WMoSe2S2 in P-6m2, #187, 2 + 2 superlattice
functional: PBE+D3(BJ)
elastic constant C13: 12.17 GPa
elastic constant C33: 68.06 GPa
elastic constant C44: 23.05 GPa
Poisson's ratio (Hill average): 0.196